When the band of the Si-O stretch of O bonded to Hf and Si (the lower in wavenumber of 2 such; 3 modes per cell) at the reacting site after the step O-H* + (O)2Hf(NEtMe)2* → (O)3Hf(NEtMe)* + HNEtMe (earlier: Hf(NEtMe)4 binds at O-H and loses NEtMe as HNEtMe, then the grafted group loses NEtMe as HNEtMe to another O-H) on a-SiO2 (4.1 OH/nm²) (1.5 nm² per periodic cell) is calculated with PBEsol (remark: one small patch, and a learned potential made the glass; the product may have lower forms), the average length of the bonds undergoing the stretching vibration is 1.619 Å.

When the band of the Mo-O stretch of OH bonded to Mo (one mode per cell) at the reacting site after the step O-MoO2Cl* + H2O → O-MoO2(OH)* + HCl (earlier: MoO2Cl2 binds at O-H and loses Cl as HCl) on hydroxylated monoclinic HfO2(-111), with 2.3 terminal OH and 2.3 bridging OH per nm² (1.3 nm² cell) is calculated with r²SCAN+rVV10 (remark: the product may have lower forms), the average length of the bonds undergoing the stretching vibration is 1.873 Å and the bond-projected interatomic force constant in Cartesian coordinates is 23.2 eV/Å².

We ran PBEsol on the band of the Ir-H stretch of IrH bonded to 9 Ir (one mode per cell) at the reacting site before the step Br* + H* → HBr (earlier: HBr dissociates at a bond to H) on clean Ir(111) (1.0 nm² per periodic cell) and found that its average length of the bonds undergoing the stretching vibration is 1.600 Å.

We ran PBEsol on the band of the antisymmetric As-H stretch of AsH2 bonded to Si (one mode per cell) at the reacting site after the step AsH3(g) → AsH2* + H* (at an adatom and the nearest rest atom (bare Si and bare Si)) on clean, adatom-reconstructed silicon(111)-2×2 surface (1.5 nm² per periodic cell) (remark: the product may have lower forms) and found that its average length of the bonds undergoing the stretching vibration is 1.532 Å.

When the band of the Hf-N stretch of N bonded to two C and Hf (mixed with the torsion of CH3 bonded to N; one mode per cell) at the reacting site after the step N-H* + Hf(NMe2)4 → N-Hf(NMe2)3* + HNMe2 on amorphous Si3N4 slab bearing 4.3 NH2 and 4.3 NH per square nanometer of surface (1.2 nm² per periodic cell) is calculated with r²SCAN+rVV10 (remark: one small patch, and a learned potential made the glass; the product may have lower forms), the average length of the bonds undergoing the stretching vibration is 2.070 Å and the bond-projected interatomic force constant in Cartesian coordinates is 14.6 eV/Å².

When the band of the symmetric Ru-F stretch of F bonded to two Ru (one mode per cell) at the reacting site after the step WF6 → WF5* + F* on Ru(0001), with a quarter layer of O in hcp hollows (2×2) (1.0 nm² cell) is calculated with rev-vdW-DF2 (remark: the product may have lower forms), the average length of the bonds undergoing the stretching vibration is 2.159 Å.

When the band of the antisymmetric Si-H stretch of SiH2 bonded to two O (one mode per cell) at the reacting site after the step O-SiH2(NEt2)* + H2O → O-SiH2(OH)* + HNEt2 (earlier: SiH2(NEt2)2 binds at O-H and loses NEt2 as HNEt2) on a-InGaZnO4 (6.9 OH/nm²) (1.2 nm² per periodic cell) is calculated with rev-vdW-DF2 (remark: one small patch, and a learned potential made the glass; the product may have lower forms), the average length of the bonds undergoing the stretching vibration is 1.507 Å.

We ran r²SCAN+rVV10 on the band of the antisymmetric C-H stretch of CH3 bonded to C (mixed with the antisymmetric C-H stretch of CH2 bonded to C and Zn; 2 modes per cell) at the reacting site after the step O-SiMe3* + ZnEt2 → O-ZnEt* + SiMe3Et (earlier: SiMe3(NMe2) binds at O-H and loses NMe2 as HNMe2) on hydroxyl-terminated α-Al2O3(0001) (15.3 μ-OH/nm²) (1.4 nm² per periodic cell) (remark: the product may have lower forms) and found that its average length of the bonds undergoing the stretching vibration is 1.097 Å, its bond-projected interatomic force constant in Cartesian coordinates is 28.6 eV/Å² and its proportion of the band due to the named motion is 76 %.